Simulation summary

Task: estimate the r2SCAN result for ZnInGaTe4 [C2] (+3% biaxial strain parallel to (001), zero out-of-plane strain) (remark: doubtful).
Answer: strain energy 12.67 meV per atom

Task: estimate the PBEsol result for HfZr3Nb2N6 [P3m1] (+1% biaxial strain in the (0001) plane) (remark: doubtful).
Answer: strain energy 3.223 meV per atom